First-principles data

Zn4SeS3 in P-43m by MS2 (remark: doubtful: it includes the strain energy of another functional's geometry) => formation energy referenced to the F-43m phases of ZnS and ZnSe 6.933 meV/atom